Calculated properties

Within PBE0-D3(BJ), the gas-phase reaction CrO2(OiPr)2 → CrO2(OiPr) + OiPr is found to have a d(Cr-O) to the leaving ligand in the reactant of 1.726 Å, a total Wiberg-Mayer bond order to the leaving ligand of 0.89, a relaxed force constant (1/compliance constant) of the scissile bond of 429 N/m, a q_Bader(LG), reactant (LG = leaving group) of -0.40 e and an electronic dissociation energy to unrelaxed fragments of 339 kJ/mol.